Computed values

With r2SCAN meta-GGA, we obtain for orthorhombic Pd1 Sc1 Zr1 in Cmcm a bare intraband plasma frequency ħω_p of 3.59 eV, a lowest of the three principal unscreened plasma energies of 1.94 eV, a lowest plasmon energy of 11.65 eV, a −ε′/ε″ (633 nm) of 0.27, a solar-weighted absorptance of an optically thick sample of 37 % and a visible light transmittance of a 10 nm film of 24 %. With r2SCAN meta-GGA, we obtain for YMg6Zn2 in P4/mmm a bare intraband plasma frequency ħω_p of 5.95 eV, a lowest of the three principal unscreened plasma energies of 5.26 eV, a lowest plasmon energy of 11.70 eV, a −ε′/ε″ (633 nm) of 0.91, a solar-weighted absorptance of an optically thick sample of 22 % and a visible light transmittance of a 10 nm film of 18 %. Calculations on hexagonal Pt2 Sc1 Zn3 in P6/mmm with r2SCAN meta-GGA yield a bare intraband plasma frequency ħω_p of 6.23 eV, a lowest of the three principal unscreened plasma energies of 5.06 eV, a lowest plasmon energy of 12.38 eV, a −ε′/ε″ (633 nm) of 0.75, a solar-weighted absorptance of an optically thick sample of 37 % and a visible light transmittance of a 10 nm film of 45 %. Calculations on trigonal Al2 Ca1 Y1 Zn2 in P-3m1 with r2SCAN meta-GGA yield a bare intraband plasma frequency ħω_p of 4.14 eV, a lowest plasmon energy of 13.15 eV, a −ε′/ε″ (633 nm) of 0.16, a solar-weighted absorptance of an optically thick sample of 43 %, a visible light transmittance of a 10 nm film of 33 % and a width of the hyperbolic frequency range of 0.00 eV. Calculations on tetragonal Ga2 Hf2 Rh1 in P4/mbm with r2SCAN meta-GGA yield a bare intraband plasma frequency ħω_p of 3.12 eV, a lowest of the three principal unscreened plasma energies of 2.63 eV, a lowest plasmon energy of 16.36 eV, a solar-weighted absorptance of an optically thick sample of 48 %, a visible light transmittance of a 10 nm film of 23 % and a width of the hyperbolic frequency range of 0.00 eV. With r2SCAN meta-GGA, we obtain for Ca3Cu4Ga2 in C2/m a bare intraband plasma frequency ħω_p of 3.87 eV, a lowest of the three principal unscreened plasma energies of 3.08 eV, a lowest plasmon energy of 11.81 eV, a −ε′/ε″ (633 nm) of 0.52, a solar-weighted absorptance of an optically thick sample of 32 % and a visible light transmittance of a 10 nm film of 30 %. With r2SCAN meta-GGA, we obtain for Pt4B in Ccce a bare intraband plasma frequency ħω_p of 6.19 eV, a lowest of the three principal unscreened plasma energies of 5.92 eV, a −ε′/ε″ (633 nm) of 0.45, a solar-weighted absorptance of an optically thick sample of 33 %, a visible light transmittance of a 10 nm film of 29 % and a width of the hyperbolic frequency range of 0.00 eV. Calculations on YPt4Al3 in R-3m with r2SCAN meta-GGA yield a bare intraband plasma frequency ħω_p of 5.07 eV, a lowest of the three principal unscreened plasma energies of 3.66 eV, a lowest plasmon energy of 18.81 eV, a −ε′/ε″ (633 nm) of 0.49, a solar-weighted absorptance of an optically thick sample of 35 % and a visible light transmittance of a 10 nm film of 24 %. With r2SCAN meta-GGA, we obtain for orthorhombic Pt5 Sr2 Zn5 in Pmmm a bare intraband plasma frequency ħω_p of 4.53 eV, a lowest of the three principal unscreened plasma energies of 3.28 eV, a lowest plasmon energy of 11.69 eV, a −ε′/ε″ (633 nm) of 0.65, a solar-weighted absorptance of an optically thick sample of 36 % and a visible light transmittance of a 10 nm film of 35 %. With r2SCAN meta-GGA, we obtain for monoclinic Ge5 Si2 Sr4 in P2/m a bare intraband plasma frequency ħω_p of 3.04 eV, a lowest of the three principal unscreened plasma energies of 2.74 eV, a lowest plasmon energy of 12.91 eV, a solar-weighted absorptance of an optically thick sample of 50 %, a visible light transmittance of a 10 nm film of 31 % and a width of the hyperbolic frequency range of 0.00 eV. With r²SCAN+rVV10, we obtain for Nb2PTe2 in R-3m a bare intraband plasma frequency ħω_p of 3.51 eV, a lowest of the three principal unscreened plasma energies of 1.23 eV, a lowest plasmon energy of 5.13 eV, a solar-weighted absorptance of an optically thick sample of 50 %, a visible light transmittance of a 10 nm film of 21 % and a width of the hyperbolic frequency range of 0.46 eV. Calculations on tetragonal Co2 Ni1 Pd1 in P4/nmm with r2SCAN meta-GGA yield a bare intraband plasma frequency ħω_p of 6.44 eV, a lowest of the three principal unscreened plasma energies of 5.53 eV, a −ε′/ε″ (633 nm) of 0.63, a solar-weighted absorptance of an optically thick sample of 27 %, a visible light transmittance of a 10 nm film of 19 % and a width of the hyperbolic frequency range of 0.00 eV.